[PBEsol ΔSCF on r2SCAN+rVV10 geometries] unpassivated germanium (100) in the p(2×2) tilted-dimer structure, Cl atom (bonded to Ge of the surface; one of 2 alike) of reacted GeCl4 (split into Cl2Ge (on Ge) and 2 × Cl (on Ge)), adsorbed at a surface density of 0.78 × 10¹⁴ per cm² (remark: not checked against measurements; other products may be lower): Cl 2p3/2 binding energy minus that of Cl bonded to Ge in gaseous GeCl4 = -3.64 eV
[r2SCAN+rVV10] adsorbate-free Ru(0001), band of the bend of SiH bonded to three Ru (2 modes per cell) at the reacting site before the step SiH2* → SiH* + H* (earlier: SiH4 dissociates at its bond to H, then the fragment gives H to the face), 1.0 nm² surface cell (remark: not checked against measurements; one H had left the Si atom beforehand, which the equation doesn't show): out-of-plane IR intensity per cell = 0.0 km/mol
[HSE06 on r2SCAN geometries] amorphous InGaZnO_x (In/Ga/Zn molar ratio 1/1/2), O atom (bonded to 1 In, 1 Ga and 2 Zn; 3.43 Å from the defect) at interstitial H (charge -1; as a hydroxyl; nearest metals Zn at 2.5 Å, Zn at 2.5 Å, Zn at 2.7 Å, Ga at 2.8 Å and In at 3.1 Å) (remark: such values missed their lab check; a learned potential made the glass; it may ionize in a larger cell; metals trap two of the electrons, and in HSE06 such forms are almost never as stable as charge +1; includes a lasting rearrangement of the glass): ¹⁷O quadrupole coupling constant (C_Q) = 2.92 MHz
[r2SCAN+rVV10//rev-vdW-DF2] reaction Rh(C2H4)2(acac)* → Rh(C2H4)2* + acac* on Rh(111) precovered with 7.6 CO per nm², 1.57 nm² cell, acac: acetylacetonate (remark: the same calculation in rev-vdW-DF2 missed its lab check on clean surfaces' barriers; the barrier may be far too high, as the path may not begin at the reactant's lowest pose; DFT didn't follow the whole path; the slab's lower magnetic state isn't used): barrier height from the adsorbed reactant to the transition state = 1.21 eV, transition-state level on the energy profile, with the gas-phase reactant as zero = -1.36 eV, change in transition-state energy from the clean surface, with both energies relative to the gas = 1.20 eV
[r2SCAN-D4//ωB97X-D3(BJ)] reactant complex of the gas-phase ligand exchange Ni(tmeda)Cl2 + AlI3 → Ni(tmeda)ClI + AlClI2, triplet; tmeda: tetramethylethylenediamine (remark: not checked against measurements): H − H(separated reactants) at 298 K = -119.4 kJ mol⁻¹
[PBEsol on HSE06 geometries] 4H-carborundum, Ru-for-Si substitution (Ru_Si), 4H polytype, charge +1, spin 1/2, on the hexagonal site of Si, about C1 symmetry, nucleus: Si with 4 C at 1.87 to 1.90 Å, 3.11 Å from the atom with the most spin (remark: sensitive to the k-mesh): net spin within the atom's Voronoi cell = 0.014 electrons
[PW6B95-D3(BJ)//ωB97X-D3(BJ)] protonolysis reaction RhCl(CO)2(g) + CH3CH2OH(g) → Rh(CH3CH2O)(CO)2(g) + HCl(g) (remark: the same calculation in ωB97M-V missed its lab check on activation energies; the saddle lies below the separated products): enthalpy of activation at 298 K (singlet pathway, from separated reactants) = 34.7 kJ mol⁻¹
[r2SCAN-D4//ωB97X-D3(BJ)] the gas-phase ligand exchange Ir(hfac)(CO)2 + AlCl3 → IrCl(CO)2 + Al(hfac)Cl2, hfac: hexafluoroacetylacetonate (remark: not checked against measurements): 298 K enthalpy of the transition structure for elementary step 1 of 2 on the singlet PES relative to infinitely separated reactants = -46.5 kJ mol⁻¹
[DFT-PBEsol] α-cristobalite SiO2(101) with 4.9 single silanols per nm², band of the Si-O stretch of OH bonded to Si (mixed with the motion of the slab's own bonds; bend of OH bonded to Si; the higher in wavenumber of 2 such; 8 modes per cell) at the reacting site before the step O-MoOCl3* + H → O-MoOCl2* + HCl (earlier: MoOCl4 binds at O-H and loses Cl as HCl), 1.6 nm² cell (remark: such values missed their lab check in r2SCAN+rVV10): intensity-weighted band centre (harmonic) = 938 1/cm
[DD-r2SCAN] alpha-aluminium oxide, W interstitial defect (W_i), total spin moment of 2 μB in the +2 charge state and 1 μB in the +1 charge state (remark: such barriers missed their lab check, and real ones can be far lower): ΔEb for e⁻ capture (Marcus), initial charge state +2 = 1.15 eV
[DFT (r2SCAN)] zinc-blende gallium(III) arsenide [F-43m], Be-for-Ga substitution adjacent to a H interstitial defect (Be_Ga–H_i), charge state 0 (remark: such values missed their lab check; one k-point can split like atoms by about 0.3 eV): initial-state As 3d BE shift vs. pristine bulk (one atom, 2.4 Å from defect center) = 0.52 eV, As 3d ΔBE (initial state, defective minus perfect crystal, 3-atom average at 2.5 Å from the defect center) = -0.21 eV
[DFT (r2SCAN)] NiAl (CsCl prototype), Σ3 (111)[1-10] symmetric tilt grain boundary, W on Ni site, Ni substitutional site, 2.6 Å off the boundary plane, 1 solute/0.57 nm² (remark: not checked against measurements): segregation energy from substitutional solution in the NiAl bulk (negative when the solute is bound) = -0.38 eV
[hybrid DFT (HSE06)] beta-trisilicon tetranitride [P63/m], Mg-for-Si substitution adjacent to an O interstitial defect (Mg_Si–O_i), charge -1, spin 1/2, about Cs symmetry, nucleus: Si with 4 N at 1.72 to 1.75 Å, 2.76 Å from the atom with the most spin: net spin within the atom's Voronoi cell = 0.000 electrons
[hybrid DFT (HSE06)] ordered Hf0.5Zr0.5O2 [Pc], Sc-for-Hf substitution adjacent to a Ti-for-Hf substitution (Sc_Hf–Ti_Hf), ferroelectric orthorhombic phase with alternating (001) planes of Hf and Zr, q = 0, S = 1/2, near-C1 symmetry (remark: a lower, rearranged state exists): net spin magnetization summed over all Hf sites = 0.00 electrons, net spin magnetization summed over all O sites = 1.06 electrons, net spin magnetization summed over all Sc sites = -0.01 electrons, net spin magnetization summed over all Ti sites = -0.03 electrons, net spin magnetization summed over all Zr sites = -0.01 electrons
[hybrid DFT (HSE06)] interstitial Si near the interface of Si4O5N2 on Si(001), 0.3 Å into amorphous Si4O5N2 from interface 1, bonded to 1 N + 3 Si at charge +2 and to 1 O + 2 Si at charge -2 (remark: one site in one model; a metastable level; includes a wider rearrangement of the stack; the defect moves or rebonds away from this site; not converged with the cell's size; this method missed its lab check): (+2/+1) charge transition level above the Si VBM = 0.28 eV, trap level depth Ec − Et for the +2/+1 transition, relative to Ec of silicon = 0.85 eV, ε(+2/+1) − E_VBM, a-Si4O5N2 = 2.76 eV, trap level (+2/+1) below EC of a-Si4O5N2 = 3.24 eV
[ωB97X-D3(BJ)] entrance-channel complex of the gas-phase AlF3 + PH3 → Al(PH2)F2 + HF protolysis, multiplicity: singlet: r_Al–F (bond cleaved in the reaction) = 1.66 Å, aluminum-fluorine bond order from Mayer analysis for the bond that the reaction breaks = 1.06, r_H–P (bond cleaved in the reaction) = 1.41 Å, hydrogen-phosphorus bond order from Mayer analysis for the bond that the reaction breaks = 0.96, Al-P internuclear distance for the bond formed in going from reactants to products = 2.47 Å, Mayer bond order of the Al–P bond formed in the reaction = 0.54
[HSE06 ΔSCF on r2SCAN+rVV10 geometries] hydroxylated β-Ga2O3(010), with 5.8 terminal OH and 5.8 bridging OH per nm², C atom (in C9H21O3Ti; bonded to H, O and 2 C; C-O 1.44 Å, C-C 1.51 to 1.52 Å; one of 2 alike) of the adsorbed product of the step O-H* + Ti(OiPr)4 → O-Ti(OiPr)3* + iPrOH, coverage 0.73 per nm² (remark: not checked against measurements; the product may have lower forms): core-level C 1s binding-energy shift (relative to C bonded to H, O and 2 C in gaseous Ti(OiPr)4) = -0.54 eV
[ωB97M-V/SMD//B3LYP-D4] solution-phase (aqueous) cleavage of Si-O in Si(OH)3-OH by the OH⁻ ion, 1 M etchant, 2 more waters treated explicitly, associative channel (remark: this method missed its lab check): free energy of the pre-reaction complex with respect to the isolated reactants at 25 °C = -17.9 kJ mol⁻¹, first transition-state free energy referenced to the reactants at infinite separation (silicon–oxygen bond formation, 25 °C) = 26.8 kJ mol⁻¹, Gibbs energy of the addition intermediate at 25 °C measured from the isolated reactants = 1.4 kJ mol⁻¹, ΔG‡(TS2) with respect to the separated reactants for Si–O bond scission at 25 °C = 27.9 kJ mol⁻¹, Gibbs free energy of the product complex relative to the separated reactants at 25 °C = -21.9 kJ mol⁻¹
[DFT (r2SCAN)] orthorhombic yttrium monosilicide [Cmcm], yttrium–silicon divacancy (remark: not checked against measurements; a lower path may exist; uses lower magnetic states in which it wasn't relaxed): saddle-point volume minus initial-state volume for a jump along b = -4.1 Å3, effective attempt frequency ν* from the Vineyard formula, b direction = 380 THz, modulus of the imaginary phonon frequency at the saddle-point configuration, jump along [010] = 3.6 THz
[RPBE] interfacial Ge dangling bond (Si₂Ge back-bonds) at SiO2 on unstrained Si0.5Ge0.5(001), 1.4 Å into the Si0.5Ge0.5 from interface 1, total charge 0, reaction: Ge• + HF → Ge-F + H (remark: one path at one site in one model; the released atom ends up bonded, not free; not checked against measurements): EIS − E(DB⁰) − E(HF, gas) = 0.33 eV, apparent activation energy relative to the separated neutral dangling bond and gas-phase HF = 1.86 eV, EFS relative to neutral DB + HF(g) = 0.93 eV
[DFT (r2SCAN)] InSb (F-43m) with C on 6.25% of the Sb sites (9.0×10²⁰ cm⁻³), periodic array of neutral dopants, at the undoped r2SCAN+rVV10 lattice, site symmetry -43m (remark: not checked against measurements): mean nearest-neighbour distance of carbon = 2.264 Å, off-centre displacement of carbon = 0.00 Å, mean NN distance dNN of the replaced atom (undoped host) = 2.824 Å
[ωB97X-D3(BJ)] gaseous W(CO)4(NMe3)⁺, doublet, rearranged, cation of: tetracarbonyl(trimethylamine)tungsten: zero-point vibrational energy (ZPVE) = 4.269 eV
[DFT (r2SCAN)] a-In-Zn-O (cation ratio In:Zn = 1:5), O atom (bonded to 1 In and 3 Zn; 3.81 Å from the defect) at interstitial H (charge -1; as H on metal; nearest metals Zn at 1.6 Å, Zn at 1.6 Å, Zn at 2.6 Å, Zn at 2.7 Å and Zn at 2.9 Å) (remark: not checked against measurements; a learned potential made the glass; the structure isn't a minimum in HSE06; usually not the lowest form at this charge; includes a lasting rearrangement of the glass; without the cell's charged background, about 0.2 eV higher per unit of positive charge; with the core hole its sign may differ): O 1s binding energy shift in the initial-state approximation, relative to the O mean in the pristine film = -0.34 eV, initial-state oxygen 1s core-electron binding energy minus that of the same atom without the defect = -0.02 eV
[HSE06 band edges on the r2SCAN+rVV10 line-up] a shorted capacitor of wurtzite AlN (0001) between Pt(111) electrodes, 8 cation planes thick, fcc Pt strained to fit the film, abrupt single-domain model, with 1/3 N added for each outermost cation at its top interface, polarized away from the top interface (remark: this method missed its lab check; an electrode reconstructed): conduction-band offset from the electrode Fermi level (P away from the interface) = 2.69 eV, electron barrier height for polarization directed toward the interface = 3.62 eV, p-type Schottky barrier with polarisation pointing away from the interface = 3.01 eV, Φp (P pointing toward the interface) = 2.08 eV
[r2SCAN on HSE06 geometries] 2H-aluminium nitride, C-for-N substitution adjacent to a C-for-N substitution (C_N–C_N), charge +3, spin 1/2, about Cs symmetry, nucleus: C with 1 C at 1.34 Å and 4 Al at 1.93 to 2.30 Å, part of the defect, 1.34 Å from the atom with the most spin: net spin within the atom's Voronoi cell = 0.285 electrons
[LAK on r2SCAN geometries] amorphous Ga-Zn oxide (Ga:Zn = 5:1), O atom (bonded to 3 Ga; 2.83 Å from the defect) at an O vacancy holding one H (charge +1; as H on metal; the missing O was bonded to 3 Ga; nearest metals Ga at 1.9 Å, Ga at 2.0 Å, Ga at 2.1 Å, Ga at 3.0 Å and Ga at 3.5 Å) (remark: such values missed their lab check; a learned potential made the glass): ¹⁷O quadrupole coupling constant (C_Q) = 4.37 MHz
[harmonic transition-state theory on r2SCAN+rVV10//rev-vdW-DF2] the reaction CH3CH(CH3)OH* → CH3C(CH3)OH* + H* on Ir(111) precovered with 7.8 Cl per nm², 1.03 nm² cell (remark: the same calculation in rev-vdW-DF2 missed its lab check on clean surfaces' barriers; the layer rearranges into a higher form than its reference, and a lower one may exist; the barrier may be too high, as the path starts above the reactants' lowest state; the search may have missed a lower arrangement of the layer; the barrier may be too low, as DFT didn't follow the whole path; may be too fast, as any rise to the separated fragments isn't counted): log10 of the forward rate coefficient in s⁻¹ at 200 °C = 6.2, log10 of the forward rate coefficient in s⁻¹ at 300 °C = 7.4, log10 of the forward rate coefficient in s⁻¹ at 400 °C = 8.3
[transition-state theory on rev-vdW-DF2 on r2SCAN+rVV10 geometries] Y2Si2O7 in the amorphous state, one N2 molecule (remark: not checked against measurements; a learned potential made the glass; uncertain by an order of magnitude or more; a real film may be far more permeable; in some cells a lower path may be missing): common logarithm of the infinite-dilution permeability in mol m⁻¹ s⁻¹ Pa⁻¹ at T = 25 °C (median of 5 supercells) = -71.6, common logarithm of the infinite-dilution permeability in mol m⁻¹ s⁻¹ Pa⁻¹ at T = 200 °C (median of 5 supercells) = -50.9, common logarithm of the infinite-dilution permeability in mol m⁻¹ s⁻¹ Pa⁻¹ at T = 400 °C (median of 5 supercells) = -40.4, common logarithm of the infinite-dilution permeability in mol m⁻¹ s⁻¹ Pa⁻¹ at T = 900 °C (median of 5 supercells) = -29.7
[RPBE//rev-vdW-DF2] reaction SiH3Cl* → SiH2Cl* + H* on Si-terminated IrSi(011) (axes b < a < c) precovered with 8.9 Cl per nm², supercell area of 1.57 nm² (remark: not checked against measurements; the layer rearranges into a higher form than its reference, and a lower one may exist): reaction energy with each species adsorbed separately = 0.02 eV
[DFT (r2SCAN)] one oxygen atom introduced into the amorphous Ta39Al14N47 structure, in one cell, at the highest saddle of the easiest endless path, with nearby atoms Ta 2.01, Ta 2.03, Ta 2.11, Ta 2.45 Å away (remark: a learned potential made the glass): q_Bader(O) = -1.33 e, est. partial vol. of O = 7.5 Å3, maximum host-atom displacement d_max (found for tantalum) = 0.47 Å
[optB86b-vdW] AbC BcA stacking configuration of the parallel MgCl2-on-SnS2 bilayer, stacking listed bottom to top, anions in uppercase, layers strained to a common in-plane lattice constant (remark: not checked against measurements): absolute VBM position (referenced to the vacuum above) = -6.779 eV, CBM energy referenced to the top-surface vacuum level = -5.294 eV
[harmonic transition-state theory on r2SCAN+rVV10//rev-vdW-DF2] reaction Ni(CH2CHCH2)(Cp)* → Ni(CH2CHCH2)* + (Cp)* on Si-terminated NiSi2(111) precovered with 5.2 CH2CHCH2 per nm², supercell area of 1.15 nm² (remark: the same calculation in rev-vdW-DF2 missed its lab check on clean surfaces' barriers; counts from the reactant's rearranged layer; the top may be too high, as its layer is in a higher form than the reactant's; the search may have missed a lower arrangement of the layer; a lower path may have been missed; only an estimate, as no saddle converged; may be too fast, as any rise to the separated fragments isn't counted): log10 of the probability of reaction per impinging gas molecule at 300 °C, provided the layer does not block it = -38.2